Calculated properties

Formula  Symmetry  System  Method  E_f [eV per atom]
Na26Mg26RhBi25  No. 75  ISPIN = 1  r2SCAN+rVV10  -0.48